Computed values

bare Ge(100), with buckled dimers (p(2×2)), Hf atom (bonded to 4 I, and to Ge of the surface) of intact adsorbed HfI4, coverage 0.78 per nm² / r2SCAN+rVV10 / shortest Hf-I bond distance: 2.71 Å / maximum Hf–I bond length: 2.86 Å / Hf(adsorbate)-Ge(surface) bond distance: 2.65 Å / height along the surface normal, measured from the adsorbate-free slab's topmost heavy atom: 2.2 Å